## rhombohedral LaAlO3 (R-3c)
DFT-r2SCAN results
energy given off in reacting with ice: 0.12 eV per molecule